DFT results

Within r²SCAN+rVV10, PaHCl (space group R-3m) is found to have a cell volume per atom of 17.6 Å^3/atom.

FeNiPt (space group Cm) was studied in DFT-r2SCAN, where its ρλ along the worst axis equals 11.4 ×10⁻¹⁶ Ω m² and its degree of transport spin polarisation equals 65 %.

ZrHoSb (space group I4/mmm) was studied in r²SCAN+rVV10, where its density of states at the Fermi level equals 0.93 per eV per atom.

Within DFT-HSE06, Ba3PdP4 (space group Immm) is found to have a calculated band gap of 0.00 eV.